DFT results

## V2CN (No. 123), substitutional B impurity at the C site, substitution level 1/8
PBE results
substitution energy E_sub: 0.12 eV

## rhenium nitride tetrachloride (ReNCl4) (No. 79), substitutional W impurity at the Re site, substitution level 1/4
LDA results
remark: doubtful: it includes the strain energy of another functional's geometry
substitution energy E_sub: -0.25 eV

## CdHg2ZnTe4 (I-4), Bi substituting for Cd, 1 in 4
PBEsol results
substitution energy E_sub: 1.72 eV

## MoS2, In substituting for Mo in a sheet, 1 in 12
PBEsol results
substitution energy E_sub: 5.47 eV